Calculated properties

Compound & Space group & Method & Result \\
\hline
Fe₂VO₇P & No. 8 & r²SCAN+U shifted to the HSE06 gap & RI (long-wavelength limit) 2.09; electronic contribution to the dielectric constant 4.36; index of refraction at 589 nm 2.32; long-wavelength Δn 0.167; Δn at 589 nm 0.321; threshold energy for direct absorption of 1 per micrometer 2.02 eV \\
Fr2NaCuF6 & Fm-3m & r²SCAN shifted to the HSE06 gap & RI (long-wavelength limit) 1.63; electronic contribution to the dielectric constant 2.65; index of refraction at 589 nm 1.66; Abbe number (ν_d) 28; threshold energy for direct absorption of 1 per micrometer 3.87 eV; computed energy difference ΔE (absorption onset minus band gap) 0.14 eV \\